DFT results

- hydroxylated wurtzite ZnO(0001) surface with 5.6 OH per nm² in bridge sites, surface O atom (bonded to Zn, and to Cl of the adsorbate; 0.7 Å above the adsorbate-free surface's top heavy atom) beside reacted ClF3 (split into ClF2 (on O and Zn) and F (on Zn)), surface coverage 0.92 nm⁻²: r²SCAN ΔSCF on r²SCAN+rVV10 geometries (remark: its lab check passed, but had no case like this; the slab has an unscreened polarization field; the slab's own field lowers the top's lines by roughly 0.2 eV against the substrate's; other products may be lower) ΔBE_initial(O 1s) vs. substrate peak 2.24 eV
- bare h-La₂O₃(0001), surface O atom (bonded to 3 La, and to Hf of the adsorbate; 0.5 Å above the adsorbate-free surface's top heavy atom) beside intact adsorbed HfCp(NMe2)3, surface coverage 0.83 nm⁻²: r²SCAN ΔSCF on r²SCAN+rVV10 geometries (remark: its lab check passed, but had no case like this; the substrate's O line converged slowly) ΔBE_initial(O 1s) vs. substrate peak 0.56 eV
- hydroxylated β-Ga₂O₃(010) (5.8 terminal OH/nm², 5.8 bridging OH/nm²), surface O atom (bonded to Ga, and to Mo of the adsorbate; 1.7 Å below the adsorbate-free surface's top heavy atom) beside intact adsorbed MoF6, surface coverage 0.73 nm⁻²: r²SCAN ΔSCF on r²SCAN+rVV10 geometries (remark: its lab check passed, but had no case like this; at best metastable, as a reacted form is lower; a bond of the surface opens) ΔBE_initial(O 1s) vs. substrate peak 1.93 eV